MACE-MPA-0 (machine-learned potential) run on NbWGeSi3 (010) surface in Amm2, #38, 4.6 Å film finished: surface energy per unit area = 1.57 J/m2
DFT-PBE run on NbSSe in R3m, #160, 2D form, 4 layers (remark: doubtful) finished: work function Φ = 5.87 eV
DFT-PBEsol run on cubic Na3Bi (110) surface, 8.1 Å film finished: nearest-neighbor distance averaged over all atoms = 3.164 Å, extent of the slab's atomic coordinates along the surface normal = 5.786 Å, smallest interatomic separation = 3.109 Å
DFT (LDA) run on ordered Sn0.5Ge0.5S (010) surface in Cm, #8, 7.8 Å film finished: ionization potential (IP) = 4.76 eV
MACE-MPA-0 (machine-learned potential) run on PtPdSi2 in P21/m, #11 finished: cell volume per atom = 15.0 Å³ per atom
optB88-vdW run on orthorhombic PtSi, C_i⁰, 32-atom cell, Si-rich (remark: doubtful: it includes the strain energy of another functional's geometry) finished: formation enthalpy = 4.28 eV
PBE+D3(BJ) run on ordered Mg0.5Zn0.5Cl2 in C2/m, #12 finished: cell volume per atom = 21.8 Å³ per atom
DFT-PBEsol run on In2CTe in R3m, #160, Zn_In (3-fold site), 12.5% Zn finished: near-Fermi-level density of states (DOS, window half-width ≈ 0.4 eV) = 0.182 states/eV per atom